DFT results

HSE06 ΔSCF on r2SCAN+rVV10 geometries gives a Cl atom (in Cl5Ta; bonded to Ta; Cl-Ta 2.32 Å; one of 3 alike) of reacted TaCl5 (inserted into a surface Si-O bond) on dried amorphous SiO₂ surface with strained, exposed Si and a free OH density of 1.4 nm⁻² (coverage 0.69 per nm²) (remark: its lab check passed, but had no case like this; one small patch, and a learned potential made the glass; the surface is metastable, as it has a lower form; other products may be lower) a Cl 2p3/2 binding energy (referenced to the vacuum level of the adsorbate-free surface, calibrated to one measured line) of 204.49 eV.
r2SCAN ΔSCF on r2SCAN+rVV10 geometries predicts that a Cl atom (bonded to Ta; accepting an H bond from N; one of 5 alike) of intact adsorbed TaCl5 on amorphous Si₃N₄ with NH₂ and NH surface densities of 4.3 and 4.3 nm⁻², respectively (coverage 0.86 per nm²) (remark: its lab check passed, but had no case like this; one small patch, and a learned potential made the glass; the surface is metastable, as it has a lower form; a bond of the surface opens) has a Cl 2p3/2 binding energy (referenced to the vacuum level of the adsorbate-free surface, calibrated to one measured line) of 202.56 eV.
PBEsol ΔSCF on r2SCAN+rVV10 geometries predicts that a Cl atom (in Cl3OW; bonded to W) of reacted WOCl4 (split into Cl3OW (on O and Ru) and Cl (on Ru)) on Ru(0001) surface with a 1/4 ML p(2×2) oxygen adlayer in hcp hollow sites (coverage 0.99 per nm²) (remark: its lab check passed, but had no case like this; other products may be lower) has a Cl 2p3/2 binding energy (referenced to the Fermi level, calibrated to one measured line) of 197.99 eV.
HSE06 ΔSCF on r2SCAN+rVV10 geometries predicts that a Cl atom (in Cl2HSi; bonded to Si; one of 2 alike) of reacted SiHCl3 (split into Cl2HSi (on Si) and Cl (on Si)) on bare Si(100), with buckled dimers (p(2×2)) (coverage 0.85 per nm²) (remark: its lab check passed, but had no case like this; other products may be lower) has a Cl 2p3/2 binding energy (referenced to the vacuum level of the adsorbate-free surface, calibrated to one measured line) of 204.77 eV.
r2SCAN ΔSCF on r2SCAN+rVV10 geometries predicts that a Cl atom (bonded to Ta; Cl-Ta 2.33 Å) of intact adsorbed TaCl5 on a-Al₂O₃ (7.2 F/nm²) (coverage 0.90 per nm²) (remark: its lab check passed, but had no case like this; one small patch, and a learned potential made the glass; the surface is metastable, as it has a lower form; a bond of the surface opens) has a Cl 2p3/2 binding energy (referenced to the vacuum level of the adsorbate-free surface, calibrated to one measured line) of 204.75 eV.
PBEsol ΔSCF on r2SCAN+rVV10 geometries predicts that a Cl atom (in ClMoO2; bonded to Mo) of the adsorbed product of the step MoO2Cl2 → MoO2Cl* + Cl* on bare Ir(111) surface (coverage 0.98 per nm²) (remark: its lab check passed, but had no case like this; the product may have lower forms) has a Cl 2p3/2 binding energy (referenced to the Fermi level, calibrated to one measured line) of 198.49 eV.
PBEsol ΔSCF on r2SCAN+rVV10 geometries predicts that a Cl atom (bonded to Mo; accepting an H bond from O) of intact adsorbed MoO2Cl2 on amorphous HfO2 with 6.7 OH per nm² (coverage 0.84 per nm²) (remark: its lab check passed, but had no case like this; one small patch, and a learned potential made the glass) has a Cl 2p3/2 binding energy (referenced to the vacuum level of the adsorbate-free surface, calibrated to one measured line) of 203.17 eV.